{"compound": "BaPt4In6", "space_group": "I-42m, #121", "system": "(001) face, 5.0 Å film", "method": "optB88-vdW", "work function Φ [eV]": 4.04}
{"compound": "FeNi2", "space_group": "I41/amd, #141", "method": "DFT-PBEsol", "theoretical energy gap [eV]": 0.00}
{"compound": "SrZn2GeSi", "space_group": "I4mm, #107", "system": "(100) face, 8.7 Å film", "method": "N12", "remark": "doubtful", "DOS within ~0.2 eV of EF [states/eV per atom]": 0.309}
{"compound": "Nb3W4Mo", "space_group": "P4mm, #99", "method": "MACE-MPA-0 (machine-learned potential)", "Voigt–Reuss–Hill shear modulus [GPa]": 78.77, "E_VRH [GPa]": 215.7, "elastic modulus C11 [GPa]": 480.1, "elastic modulus C12 [GPa]": 199.4, "elastic modulus C13 [GPa]": 173.6, "elastic modulus C33 [GPa]": 429.1}
{"compound": "K2PbHgCl6", "space_group": "R3", "system": "Rb substituting for K (site 2 of 2), 1 in 6", "method": "DFT (LDA)", "theoretical max. energy gap near EF [eV]": 1.863, "theoretical E_gap (HOMO-LUMO) [eV]": 1.863}
{"compound": "Cu2HgSnS4", "space_group": "I-42m, #121", "system": "Au_{Hg}, 1 in 4", "method": "DFT-PBEsol", "substitution energy [eV]": 0.61}
{"compound": "Cr2Co", "space_group": "I4/mmm, #139", "method": "DFT-HSE06", "DOS within ~0.4 eV of EF [states/eV per atom]": 0.464}
{"compound": "A15 W3Si", "space_group": "Pm-3n", "system": "Ge substituting for Si, 25% Ge", "method": "r2SCAN+SOC", "DOS within ~0.4 eV of EF [states/eV per atom]": 0.417}